{"formula": "Ir(cyclo[CCHCHCHCH]) adsorbed at the (111) face of Ir", "xc": "RPBE//rev-vdW-DF2", "remark": "the same calculation in rev-vdW-DF2 missed its lab check", "formation energy (against Ir(s), CH4(g) and H2(g)) [eV]": 7.84}
{"formula": "SiH2OH adsorbed on Mo(321)", "xc": "RPBE//rev-vdW-DF2", "remark": "the same calculation in rev-vdW-DF2 missed its lab check", "formation energy (against H2O(g), SiH4(g) and H2(g)) [eV]": -2.52}
{"formula": "incoming C atom adsorbed on Ru(0001) with 5.9 I per nm² already on the surface", "case": "1.02 nm² cell", "xc": "r2SCAN+rVV10//rev-vdW-DF2", "remark": "the same calculation in rev-vdW-DF2 missed its lab check on clean surfaces", "formation energy (against CH4(g) and H2(g)) [eV]": 1.86, "change in adsorption energy from the clean surface (positive if weaker) [eV]": 0.73}
{"formula": "RhH(PF3)3 adsorbed on Rh(111)", "xc": "r2SCAN+rVV10//rev-vdW-DF2", "remark": "the same calculation in rev-vdW-DF2 missed its lab check; the slab's lower magnetic state isn't used", "formation energy (against Rh(s), HF(g), PH3(g) and H2(g)) [eV]": -9.18}
{"formula": "Si-terminated C49-TiSi2(021) slab (cell edges a < c < b) with adsorbed SiH3SiH2SiH2", "xc": "rev-vdW-DF2", "remark": "this method missed its lab check", "formation energy (against SiH4(g) and H2(g)) [eV]": -1.20}
{"formula": "H2O/2OH defect from one additional water molecule in reduced-density a-InGaZnO4 (4.75 g/cm³)", "case": "at a site beside a void where it rests at charge 0 as two hydroxyls, with O bonded to Zn at 2.08 Å, In at 2.22 Å, Zn at 2.23 Å, and O bonded to Zn at 2.01 Å, In at 2.36 Å, In at 2.37 Å, Fermi level at the conduction band minimum, against water vapour", "xc": "HSE06 (relaxed in HSE06)", "remark": "a learned potential made the glass; not checked against measurements, and a related check on crystals missed; without dispersion; one site in one model", "formation energy (charge 0) [eV]": -1.48}
{"formula": "O_i in a-Ga-Zn-O (Ga:Zn = 2:1)", "case": "at a site where it rests at charge 0 as a peroxide ion, with O bonded to Ga at 2.04 Å, Ga at 2.21 Å, and O bonded to Zn at 1.94 Å, Ga at 2.03 Å, Fermi level at the conduction band minimum, against ½O2", "xc": "HSE06 (relaxed in HSE06)", "remark": "a learned potential made the glass; not checked against measurements, and a related check on crystals missed; one site in one model", "formation energy (charge 0) [eV]": 1.21, "formation energy (charge -1) [eV]": -0.29, "formation energy (charge -2) [eV]": -2.28}
{"formula": "Al(N(CH3)2)Br adsorbed on Al-terminated γ-TiAl(110)", "xc": "optB88-vdW//rev-vdW-DF2", "remark": "the same calculation in rev-vdW-DF2 missed its lab check", "formation energy (against Al(s), HBr(g), CH4(g), NH3(g) and H2(g)) [eV]": -1.72}